Simulation summary

MACE-MPA-0 (machine-learned potential) gives AgGaTe2O8 (C2/m) (remark: without LO-TO splitting) an ω_max(Γ) of 762 cm⁻¹.
PBEsol predicts that Mo2IrZn (P4/mmm) (on the lattice of Fe2IrZn) (remark: without LO-TO splitting) has an ω_max(Γ) of 320 cm⁻¹.